DFT results

| crystal | symmetry | method | remark | mixing energy relative to La2TaNbO8 and Y2TaNbO8 in the C2 structure [meV per atom] |
|---|---|---|---|---|
| NbTaYLaO8 | C2 | DFT (LDA) | doubtful: it includes the strain energy of another functional's geometry | 13.57 |